DFT results

Hf4CoPd (space group P4/mmm) by GGA-PBEsol → lowest optical phonon at the zone centre (negative if imaginary) 50.14 cm⁻¹